Computed values

PET-MAD, on structures that it relaxed and DFT didn't gives a FeCo2Si(110) slab (space group #225) (remark: on (110), C next to Co and Fe, O to Co, Fe and Si) a machine-learned force field (MLFF) energy of side-by-side CO dissociation products at MLFF-optimized geometries of -1.63 eV.